DFT results

According to hybrid DFT (HSE06), the (0001) surface of CrAl3 in P63/mmc (6.8 Å film) has a net magnetic moment μ of 0.89 μB per atom.
According to DFT-PBEsol, the (100) surface of BiBO3 in P21/c (12.4 Å film) has a surface energy of 0.25 J/m².
According to DFT (r2SCAN), PtAu₃ in Pmmm has a cell length a of 2.905 Å, a unit-cell parameter b of 3.979 Å, a lattice parameter c of 5.848 Å, a density of 19.30 g/cc, an average nearest-neighbor distance of 2.857 Å and a smallest interatomic separation of 2.849 Å.
At the SevenNet-l3i5 (machine-learned potential) level, CdSn5Te2S4 in C2/m shows a cell volume per atom of 26.6 Å³/atom.
At the r2SCAN+rVV10 level, an ultrathin sheet of CoBr₂ in P3̄m1 (1 layer thick) shows a net magnetic moment μ of 1.00 μB per atom.
At the r2SCAN+D3(BJ) level, a sheet of Sc2BiSbTe6 in Pm (1 layer) (remark: doubtful) shows an ionization potential (IP) of 4.78 eV.
According to HISS, W₂B₃ in Imm2 has a near-Fermi-level density of states (DOS, window half-width ≈ 0.2 eV) of 0.205 states/eV per atom.
At the r2SCAN+D3(BJ) level, Sn₃GeP₄ in C2/m shows a cell volume per atom of 25.4 Å³/atom.
According to AM05, MnRu₃Ir₂ in P2/m (remark: doubtful: it includes the strain energy of another functional's geometry) has a formation enthalpy of 0.00 eV/atom.
At the HSEsol level, a neutral Ga-on-vanadium antisite (Ga(V)) (site 1 of 4) in V₈GaC₄ in P1̄ (26-site supercell) shows a near-Fermi-level density of states (DOS, window half-width ≈ 0.4 eV) of 0.431 states/eV per atom.
According to r2SCAN+SOC, the (100) Nb₈Ir surface in I4/mmm (t_film = 4.8 Å) has a near-Fermi-level density of states (DOS, window half-width ≈ 0.2 eV) of 1.010 states/eV per atom.
At the rVV10 level, an ultrathin sheet of La₂PbI₂ in P3̄m1 (thickness of 3 layers) (remark: doubtful: the gap is so narrow that the bands may be inverted) shows a mh* (harmonic average over directions) of 0.503 m0.
At the r2SCAN50 level, the neutral Ni vacancy (V(Ni)) (site 4 of 4) in NiTeO₂ in P1 (32-site supercell) shows a computed largest Eg near the Fermi energy of 3.995 eV, a computed E_LUMO − E_HOMO of 3.995 eV, a net magnetic moment of the simulation cell (spin only) of 2 μ_B and a maximum atom-resolved spin moment of 1.771 μ_B.
According to DFT-PBEsol, Si substituting for As (site 2 of 2) in In4P2AsSb in Amm2 (1 in 4) has a computed E_LUMO − E_HOMO of 0.000 eV.
According to WC, the (110) Be₂SeTe surface in I4̄2d (t_film = 9.5 Å) (remark: doubtful: it includes the strain energy of another functional's geometry) has a surface energy of 0.72 J/m².
At the r2SCAN+rVV10 level, Ti₃CN₂ in Cmcm shows a formation enthalpy of -1.74 eV/atom.